{"formula": "LiFeO3", "sg": "Pnna", "xc": "DFT (PBEsol)", "remark": "not the ground state", "atomic volume [Å3/atom]": 8.9}
{"formula": "WTe2", "case": "Se on the Te site (Se(Te)) in a sheet, 4.17% Se", "xc": "HISS+SOC", "CBM depth below vacuum [eV]": 3.51}
{"formula": "Ti4RuFe3", "sg": "P4/mmm, #123", "xc": "DFT (PBEsol)", "electronic density of states near the Fermi level (within about 0.2 eV) [states/eV per atom]": 0.343, "shear modulus (VRH average) [GPa]": 102.5, "E_Hill [GPa]": 265.5, "stiffness matrix element C11 [GPa]": 419.3, "stiffness matrix element C12 [GPa]": 112.4, "stiffness matrix element C13 [GPa]": 113.9}
{"formula": "MnPd12Au3", "sg": "P4/mmm, #123", "case": "neutral Pd vacancy (V(Pd)) (site 2 of 5), 32-atom cell", "xc": "r²SCAN+rVV10", "electronic density of states near the Fermi level (within about 0.4 eV) [states/eV per atom]": 1.041, "spin polarisation in the vicinity of the Fermi level [%]": -10.57, "max. atomic spin moment ms [μB]": 4.271}
{"formula": "La2NiAl4Ge2", "sg": "I4/mmm", "xc": "r²SCAN+rVV10", "enthalpy of formation [eV per atom]": -0.67}
{"formula": "SbAsSe4", "sg": "Cm, #8", "xc": "PET-MAD-S 1.6+D3(BJ) (machine-learned potential)", "atomic volume [Å3/atom]": 26.9}
{"formula": "NbMo3S2Se6", "sg": "P-6m2, #187", "case": "As on the Se site (As(Se)) (site 3 of 3), 1 in 18", "xc": "GAM", "remark": "doubtful: it includes the strain energy of another functional's geometry", "energy of substitution [eV]": 1.34}
{"formula": "PbSnS2", "sg": "C2/m, #12", "measured": "PbSnS2 (Pnma): optical gap 1.05 eV", "xc": "HISS+SOC", "remark": "doubtful: the gap is so narrow that the bands may be crossed or inverted", "calculated Eg [eV]": 0.14}
{"formula": "Sr2AuSb", "sg": "Fm-3m", "case": "(110) surface, 8.2 Å film", "xc": "HSE06 hybrid DFT", "CBM depth below vacuum [eV]": 2.94}
{"formula": "(0 0 1) MgGa12 surface", "sg": "Im-3, #204", "case": "7.7 Å film", "xc": "mTASK", "calculated Eg [eV]": 0.00}
{"formula": "Y8Sb3Te4", "sg": "C2/m, #12", "case": "As on the Sb site (As(Sb)) (site 1 of 2), 1 in 6", "xc": "DFT (PBEsol)", "electronic density of states near the Fermi level (within about 0.4 eV) [states/eV per atom]": 0.463}
{"formula": "(0 1 0) LuH2O2Cl surface", "sg": "P21/m, #11", "case": "3.5 Å film", "xc": "DFT (PBEsol)", "CBM depth below vacuum [eV]": 1.91}